At the DFT-LDA level, a bilayer of α-In2Se3 (fourfold side down) sliding from AbBcA BcCaB to AbBcA CaAbC stacking (sites lettered from the bottom, anions in capitals) (remark: not checked against measurements; rough, as the gap is nearly or fully closed; a layer's own planes slip at some shifts, so it may keep its form only by symmetry; a change to the β form may be easier than sliding) shows a sliding barrier (out of AbBcA BcCaB stacking) of 30.96 meV per unit cell, a sliding barrier per area (out of AbBcA BcCaB stacking) of 2.255 meV/Å² and a sliding barrier (out of AbBcA CaAbC stacking) of 17.38 meV per unit cell.
According to rev-vdW-DF2, R-stacked bilayer MoSe₂ sliding from the AbA BcB to the AbA CaC configuration (under a vertical pressure of 2 GPa, sites lettered from the bottom, anions in capitals) (remark: not checked against measurements; sensitive to the choice of valence shells) has a barrier height along the sliding path of 30.85 meV per unit cell, an energy barrier per unit area for interlayer sliding of 3.283 meV Å⁻² and a maximum interfacial shear stress between the sliding layers of 870 MPa.
At the rev-vdW-DF2 level, parallel-aligned bilayer H-MoTe₂ during the sliding transition from AbA-BcB to AbA-CaC (under a vertical pressure of 4 GPa, sites lettered from the bottom, anions in capitals) (remark: not checked against measurements; sensitive to the choice of valence shells) shows a barrier height along the sliding path of 60.10 meV per unit cell, an energy barrier per unit area for interlayer sliding of 5.592 meV Å⁻² and a maximum interfacial shear stress between the sliding layers of 1381 MPa.
At the rev-vdW-DF2 level, a bilayer of α-In2Se3-type In2S3 (fourfold side up) on α-In2Se3-type In2S3 (fourfold side down) sliding from AbBcA BcAaB to AbBcA CaBbC stacking (sites lettered from the bottom, anions in capitals) (remark: not checked against measurements; sensitive to the choice of valence shells; a change to the β form may be easier than sliding) shows a sliding barrier (out of AbBcA BcAaB stacking) of 26.62 meV per unit cell, a sliding barrier per area (out of AbBcA BcAaB stacking) of 2.031 meV/Å² and a sliding barrier (out of AbBcA CaBbC stacking) of 17.93 meV per unit cell.
According to r2SCAN+rVV10, an antiparallel bilayer of WS2 on MoS2 sliding from AbA BaB to AbA CbC stacking (sites lettered from the bottom, anions in capitals, strained to a common lattice) (remark: not checked against measurements) has a sliding energy barrier from AbA BaB stacking of 21.38 meV per unit cell, an interlayer sliding barrier per unit area starting from the AbA BaB configuration of 2.453 meV Å⁻², a sliding energy barrier from AbA CbC stacking of 5.11 meV per unit cell and a max. interlayer shear stress (initial stacking AbA BaB) of 553 MPa.
At the rev-vdW-DF2 level, an antiparallel bilayer of SnSe2 sliding from AbC AcB to AbC BaC stacking (under a vertical pressure of 4 GPa, sites lettered from the bottom, anions in capitals) (remark: not checked against measurements; sensitive to the choice of valence shells) shows a barrier height along the sliding path of 70.28 meV per unit cell, an energy barrier per unit area for interlayer sliding of 5.508 meV Å⁻² and a maximum interfacial shear stress between the sliding layers of 1245 MPa.
According to r2SCAN+rVV10, an antiparallel bilayer of GaSe-type AlTe on InSe sliding from AbbA BaaB to AbbA CbbC stacking (sites lettered from the bottom, anions in capitals, strained to a common lattice) (remark: not checked against measurements) has a sliding barrier (out of AbbA BaaB stacking) of 17.39 meV per unit cell, a sliding barrier per area (out of AbbA BaaB stacking) of 1.229 meV/Å², a sliding barrier (out of AbbA CbbC stacking) of 16.38 meV per unit cell and a peak interlayer shear stress (out of AbbA BaaB stacking) of 253 MPa.
At the r2SCAN+rVV10 level, a parallel bilayer of Bi2Se3 on InSe sliding from AbbA BcAbC to AbbA CaBcA stacking (sites lettered from the bottom, anions in capitals, strained to a common lattice) (remark: not checked against measurements) shows a sliding barrier (out of AbbA CaBcA stacking) of 22.46 meV per unit cell, a sliding barrier per area (out of AbbA CaBcA stacking) of 1.564 meV/Å², a sliding barrier (out of AbbA BcAbC stacking) of 20.27 meV per unit cell and a peak interlayer shear stress (out of AbbA CaBcA stacking) of 332 MPa.